DFT results

Crystal	Space group	Theory	Incompressibility [GPa]
silicon monoxide	Cmcm, #63	r²SCAN+rVV10	63
MnBe	Pm-3m	r2SCAN	147
KAuTe	P6$_{3}$/mmc, #194	r²SCAN+rVV10	34
Cu$_{2}$O(SeO$_{4}$)	C2/c, #15	r²SCAN+U+rVV10	111
Al$_{2}$W$_{3}$N$_{6}$	P6$_{3}$/mcm, #193	r2SCAN	301
ScMnAl$_{8}$	Amm2, #38	r2SCAN	89
Bi$_{2}$Pd$_{2}$O$_{2}$Te	I4mm, #107	r²SCAN+rVV10	84
Cr$_{4}$CH$_{2}$	Pbam, #55	r2SCAN	104